r²SCAN+rVV10 predicts that the reaction Cl* + H* → HCl(g) (recombinative desorption) at two bonded surface atoms (Al-Cl and Sb-H) on otherwise clean AlSb(110) (1.61 nm² cell) has a Bader partial charge of the reacting antimony atom at the transition state of -1.39 e, a Bader partial charge of the reacting aluminum atom at the transition state of 1.84 e, a Bader partial charge of the reacting hydrogen atom at the transition state of 0.14 e and a Bader partial charge of the reacting chlorine atom at the transition state of -0.58 e.